DFT (PBEsol) run on otherwise H-passivated (110) surface of Si, band of the bend of SiH bonded to Ge and two Si (2 modes per cell) at the reacting site before the step SiH2Cl* → SiH* + HCl(g) (at two bonded surface atoms (Ge-SiH2Cl and Ge-H)), 1.3 nm² cell (remark: not checked against measurements) finished: IR intensity per cell from the dynamic dipole normal to the surface = 0.8 km/mol
DFT (PBEsol) run on OH-terminated α-cristobalite SiO2(101) with 4.9 single Si-OH groups per nm², band of the Hf-O stretch of OH bonded to Hf (the 3rd highest in wavenumber of 3 such; 2 modes per cell) at the reacting site before the step Hf-O-H* + SiCl4 → Hf-O-SiCl3* + HCl (earlier: HfCl4 binds at O-H and loses Cl as HCl, then H2O replaces the grafted group's Cl with OH, releasing HCl (three times)), 1.6 nm² cell (remark: not checked against measurements) finished: IR intensity per cell from the dynamic dipole normal to the surface = 2.5 km/mol
DFT (PBEsol) run on bare monoclinic HfO2(-111), band of the symmetric C-H stretch of CH3 bonded to N (one mode per cell) at the reacting site after the step SiMe3(NMe2) → SiMe3* + NMe2*, 1.3 nm² cell (remark: not checked against measurements; the product may have lower forms; rough, from few k-points) finished: sum of the two in-plane components of the infrared intensity per cell = 46 km/mol
DFT (PBEsol) run on NH2/NH-terminated β-Si3N4(0001) (6.0 NH2 nm⁻², 6.0 NH nm⁻²), band of the bend of NH bonded to two Si (one mode per cell) at the reacting site after the step N-H* + SiMe3Cl → N-SiMe3* + HCl, 1.5 nm² cell (remark: not checked against measurements; the product may have lower forms; rough, from few k-points) finished: sum of the two in-plane components of the infrared intensity per cell = 46 km/mol
DFT (PBEsol) run on Ge(100)-(2×1), with one H on each dimer atom, band of the bend of GeH bonded to three Ge (2 modes per cell) at the reacting site before the step Ge-H* + SiMe3(NMe2) → Ge-NMe2* + SiHMe3, 1.3 nm² cell (remark: not checked against measurements) finished: IR intensity per cell from the dynamic dipole normal to the surface = 0.2 km/mol
DFT (PBEsol) run on amorphous Al2O3 surface with 7.2 OH groups per nm², band of the umbrella of CH3 bonded to Si (3 modes per cell) at the reacting site after the step O-H* + SiMe3(NMe2) → O-SiMe3* + HNMe2, 1.1 nm² cell (remark: not checked against measurements; one small patch, and a learned potential made the glass; the product may have lower forms) finished: IR intensity per cell from the dynamic dipole normal to the surface = 38 km/mol
r²SCAN+rVV10 run on clean Ru(0001), band of the antisymmetric deformation of CH3 bonded to N (the lower in wavenumber of 2 such; 2 modes per cell) at the reacting site after the step Hf(NMe2)4 → Hf(NMe2)3* + NMe2*, 1.0 nm² cell (remark: not checked against measurements; the product may have lower forms) finished: IR intensity per cell from the dynamic dipole normal to the surface = 0.9 km/mol
DFT (PBEsol) run on AlN(10-10), with one NH2 on each top Al and one H on each top N, band of the twist of NH2 bonded to Al and Hf (mixed with the bend of NH bonded to three Al; wag of NH2 bonded to Al and Hf; one mode per cell) at the reacting site after the step N-H* + HfCl4 → N-HfCl3* + HCl, 0.9 nm² cell (remark: not checked against measurements; the product may have lower forms) finished: IR intensity per cell from the dynamic dipole normal to the surface = 44 km/mol